DFT results

- monoclinic Tl₃GeF₇ (Cm, no. 8): r²SCAN+rVV10 energy above the ground-state hull 36 meV per atom, E_coh 3.92 eV atom⁻¹, density 6.90 g/cm³, ΔEf with SOC -2.293 eV atom⁻¹
- tetragonal intermetallic Pd₂Bi (I4/mmm, no. 139): DFT (r2SCAN) ⟨q_Bader⟩(Pd) -0.27 e, ⟨q_Bader⟩(Bi) 0.53 e
- rhombohedral Mn₃CrSe₆ (manganese chromium selenide) (R3̄, no. 148): DFT (r2SCAN) ⟨q_Bader⟩(Mn) 1.19 e, ⟨q_Bader⟩(Cr) 1.20 e, ⟨q_Bader⟩(Se) -0.80 e
- orthorhombic Cs₂RbSrBr₅ (cesium rubidium strontium bromide) (Immm, no. 71): r²SCAN+rVV10 splitting of the top two valence bands 0.00 eV
- trigonal KPdCr₂O₈ (potassium palladium chromium oxide) (P3̄, no. 147): r²SCAN shifted to the HSE06 gap theoretical onset–gap separation (E_onset − E_gap) 0.14 eV, E_onset (direct absorption, α = 10/μm) 1.87 eV, α_dir(589 nm) 4.1 per μm, ideal solar cell efficiency η (thickness L = 0.5 μm, direct absorption) 21.3 %
- hexagonal Ce₄OS₆ (P6₃mc, no. 186): DFT (r2SCAN) formation enthalpy -2.5 eV atom⁻¹
- rhombohedral Li₄Sc₃NpSe₈ (lithium scandium neptunium selenide) (R3̄m, no. 166): r²SCAN shifted to the HSE06 gap ordinary refractive index at 589 nm 3.23, refractive index nc at 589 nm 2.60
- IrPdZnGa (F-43m): DFT (r2SCAN) ⟨q_Bader⟩(Ir) -0.96 e, ⟨q_Bader⟩(Pd) -0.38 e, ⟨q_Bader⟩(Zn) 0.59 e, ⟨q_Bader⟩(Ga) 0.75 e
- monoclinic Ca(N₃)₂·2H₂O (P2₁/c, no. 14): hybrid DFT (HSE06) theoretical E_gap 5.6 eV
- hexagonal Y₂Co₃Ge (yttrium cobalt germanide) (P6₃/mmc, no. 194): DFT (r2SCAN) volume-normalised absorption cross-section of a small spherical particle in water over 400–700 nm 14 μm²/μm³, volume-normalised absorption cross-section of a small spherical particle in water over 700–1350 nm 3.8 μm²/μm³
- monoclinic intermetallic Mg₃AuGa₃ (C2/m, no. 12): DFT (r2SCAN) average atomic basin volume of magnesium from Bader analysis 6.9 Å³, average atomic basin volume of gold from Bader analysis 31.2 Å³, average atomic basin volume of gallium from Bader analysis 26.8 Å³
- LiCdF3 (P6322): r²SCAN shifted to the HSE06 gap zero-frequency electronic refractive index 1.50, electronic dielectric constant 2.25, 589 nm refractive index 1.51, long-wavelength birefringence 0.015, birefringence Δn at 589 nm 0.015, Abbe number (νd) 75
- orthorhombic NpPO₄F₂ (Pmmn, no. 59): r²SCAN+rVV10 local magnetic moment on Np 1.73 μ_B, local magnetic moment on F -0.04 μ_B
- tetragonal Aurivillius-phase barium bismuth titanate: r²SCAN shifted to the HSE06 gap ordinary refractive index at 589 nm 2.57, refractive index nc at 589 nm 2.53
- orthorhombic Y₂PtGe₆ (yttrium platinum germanide) (Cmce, no. 64): DFT (r2SCAN) Vzz(Y) -3.38 ×10²¹ V/m², asymmetry parameter of the electric field gradient at Y 0.38
- trigonal LiInHfCl₆ (lithium indium hafnium chloride) (P3̄1c, no. 163): r²SCAN+rVV10 Vzz(Li) -0.006 ×10²¹ V/m², asymmetry parameter of the electric field gradient at Li 0.00, abs(CQ) for Li 0.0056 MHz, Li NQR frequency ν_NQR (highest line) 0.0028 MHz, Vzz(In) -1.50 ×10²¹ V/m², asymmetry parameter of the electric field gradient at In 0.00
- tetragonal intermetallic ScZr₄Cu (P4/mmm, no. 123): DFT (r2SCAN) bulk modulus (K) 83.7 GPa
- NbPd5Zn (P4/mmm): DFT (r2SCAN) electronic density of states at the Fermi level N(EF) 0.19 per eV per atom
- Na4Zr2TiO4(CO3)4 (C2/c): DFT (r2SCAN) CBM effective mass 3.40 m0
- tetragonal intermetallic Ti₃Mn₂ (P4/mmm, no. 123): DFT (r2SCAN) average atomic basin volume of titanium from Bader analysis 12.4 Å³, average atomic basin volume of manganese from Bader analysis 17.5 Å³
- rhombohedral Na₃CoIn₃O₈ (sodium cobalt indium oxide) (R3̄m, no. 166): hybrid DFT (HSE06) theoretical minimum vertical gap between the valence and conduction bands 2.90 eV
- monoclinic Y₄CPS₂ (P2/m, no. 10): DFT (r2SCAN) shear modulus μ 71.1 GPa, elastic modulus 172 GPa, Poisson coefficient 0.21, density 4.66 g/cm³, bulk modulus (K) 99.9 GPa, Ranganathan–Ostoja-Starzewski anisotropy index 0.27
- rhombohedral HfTiF₆ (hafnium titanium fluoride) (R3̄m, no. 166): r²SCAN+U density 4.03 g/cm³
- Ir2VGa (I4/mmm): DFT (r2SCAN) ⟨q_Bader⟩(Ir) -0.99 e, ⟨q_Bader⟩(V) 1.33 e, ⟨q_Bader⟩(Ga) 0.64 e